Computed values

compound	space group	case	method	remark	result
BaTeSe	Imm2	-	r2SCAN+rVV10	has imaginary modes; without LO-TO splitting	highest optical phonon frequency at Γ 153 1/cm
AgZn3C4O12	C2	-	DFT (r2SCAN)	-	√⟨u_a²⟩ of Ag at 298 K 0.093 Å; u_rms(Ag) along b at 298 K 0.103 Å; u_rms of Ag along c at 298 K 0.087 Å; √⟨u_a²⟩ of Zn at 298 K 0.087 Å; u_rms(Zn) along b at 298 K 0.085 Å; u_rms of Zn along c at 298 K 0.085 Å
Ca2SnO4 (dicalcium stannate)	Cmce	-	DFT (r2SCAN)	has imaginary modes	electronic dielectric constant 3.61; n 1.90; optical birefringence 0.039; below-gap reflectance 0.096; electronic contribution to the polarizability 10.5 Å³ per formula unit; frequency of the highest polar LO mode 745 1/cm
RbHoSe2	R-3m	holes	r2SCAN with spin–orbit coupling	-	S (600 K, doping 1e+18 cm⁻³) 555 μV K⁻¹; S (600 K, doping 1e+19 cm⁻³) 359 μV K⁻¹; S (600 K, doping 1e+20 cm⁻³) 180 μV K⁻¹; S (600 K, doping 1e+21 cm⁻³) 68 μV K⁻¹
Sr2NH (strontium nitride hydride)	R-3m	valence-band holes	HSE06 with spin–orbit coupling	The holes are so heavy that they may hop rather than move in bands, which the calculation assumes	S (300 K, doping 1e+18 cm⁻³) 885 μV K⁻¹; S (300 K, doping 1e+19 cm⁻³) 687 μV K⁻¹; S (300 K, doping 1e+20 cm⁻³) 489 μV K⁻¹; S (300 K, doping 1e+21 cm⁻³) 291 μV K⁻¹
WO3 (tungstia)	Im-3	-	r2SCAN with spin–orbit coupling	The undoped crystal's own electrons and holes change the coefficient by 10 μV/K or more up to 10¹⁹ per cm³ at 900 K, and the second set's often at heavier doping and lower temperature too. Those values, of which some even have their sign reversed, hang on the gap, and on giving electrons and holes the same relaxation time. r2SCAN usually makes a gap too narrow. HSE06 gives these bands a gap of 1.89 eV	600 K conductivity-to-relaxation-time ratio (undoped) 0.00074 ×10¹⁸ per Ω m s; 900 K conductivity-to-relaxation-time ratio (undoped) 0.047 ×10¹⁸ per Ω m s
FeSi-type OsSi	P213	electrons	r2SCAN with spin–orbit coupling	The undoped crystal's own electrons and holes change the coefficient by 10 μV/K or more up to 10¹⁸ per cm³ at 300 K, up to 10²⁰ at 600 K and up to 10²¹ at 900 K, and the second set's often at heavier doping and lower temperature too. Those values, of which some even have their sign reversed, hang on the gap, and on giving electrons and holes the same relaxation time. HSE06 gives these bands a gap of 0.77 eV	peak relaxation-time-normalized power factor at 300 K 23 ×10¹⁰ W/(m K² s); peak relaxation-time-normalized power factor at 600 K 48 ×10¹⁰ W/(m K² s); peak relaxation-time-normalized power factor at 900 K 57 ×10¹⁰ W/(m K² s)
B-type gadolinium disilicate	-	600 K	DFT (r2SCAN)	-	force from third-order IFCs as % of that from second-order IFCs at classical thermal displacements 19; four-phonon scattering as a percentage of all scattering of heat-carrying phonons 20; percentage of κ_lat carried by phonon coherences 52
Se2S	C2	-	r2SCAN and r2SCAN+rVV10	-	refractive index n_b (E ∥ b) 2.491; refractive index for light polarized along the a axis 2.681; refractive index for polarisation parallel to the c-axis 3.344
HfPbS3	Pnma	300 K	r2SCAN+rVV10	-	intragranular κ_lat along the a axis (grain size 100 nm) 0.54 W/(m·K); b-axis lattice thermal conductivity of a single 100 nm grain 2.4 W/(m·K); κ_L ∥ c (within one 100 nm grain) 0.49 W/(m·K)
BaMgAsF	P4/nmm	electrons	HSE06 with spin–orbit coupling	-	peak relaxation-time-normalized power factor at 300 K 2.9 ×10¹⁰ W/(m K² s); peak relaxation-time-normalized power factor at 600 K 8.4 ×10¹⁰ W/(m K² s); peak relaxation-time-normalized power factor at 900 K 19 ×10¹⁰ W/(m K² s)
IrZrSb	F-43m	-	DFT (r2SCAN)	-	vib. free energy (50 K) 29 meV atom⁻¹; vib. free energy (100 K) 26 meV atom⁻¹; vib. free energy (200 K) 7 meV atom⁻¹; vib. free energy (298 K) -23 meV atom⁻¹; vib. free energy (600 K) -158 meV atom⁻¹; vib. free energy (1000 K) -397 meV atom⁻¹
SiP2O7 (silicon diphosphate)	P21/c	valence-band holes	r2SCAN with spin–orbit coupling	-	S (300 K, doping 1e+18 cm⁻³) 649 μV K⁻¹; S (300 K, doping 1e+19 cm⁻³) 451 μV K⁻¹; S (300 K, doping 1e+20 cm⁻³) 256 μV K⁻¹; S (300 K, doping 1e+21 cm⁻³) 88 μV K⁻¹
Ni4ErAs2	P42/mnm	-	DFT (r2SCAN)	-	a-axis plasma energy 2.4 eV; ω_p (E ∥ c) 3.7 eV
irarsite (IrAsS)	P213	-	DFT (r2SCAN)	signs depend on the cell's orientation	ionic contribution to the Pockels coefficient r41 0.04 pm/V
InGa2AlS6	C2/c	electrons	HSE06 with spin–orbit coupling	-	peak relaxation-time-normalized power factor at 300 K 6.9 ×10¹⁰ W/(m K² s); peak relaxation-time-normalized power factor at 600 K 22 ×10¹⁰ W/(m K² s); peak relaxation-time-normalized power factor at 900 K 36 ×10¹⁰ W/(m K² s)